Simulation summary

formula	theory	remark	per-path rate constant for hopping along the foot of the step at 25 °C [s⁻¹]	per-path rate constant for hopping along the foot of the step at 100 °C [s⁻¹]	per-path rate constant for hopping along the foot of the step at 250 °C [s⁻¹]	per-path rate constant for hopping along the foot of the step at 400 °C [s⁻¹]
isolated Mg adatom at the B-type step (triangular microfacet) on Au(111)	transition-state theory on r²SCAN+rVV10	this method missed its lab check on barriers	1.3e+09	6e+09	3.4e+10	8.9e+10